DFT results

compound  case  theory  remark  energy required to fully detach neutral Si without re-optimisation of any atomic positions [eV]
clean Si(100)-p(2×2) with buckled dimers  recoil ejection of Si from the surface, kick 50° from the outward normal at a random open azimuth to the Si atom, which has 3 Si-Si bonds to the surface and is outermost, 1.18 nm² cell at 0 K  r2SCAN  this method missed its lab check on differences between elements' cohesive energies  6.34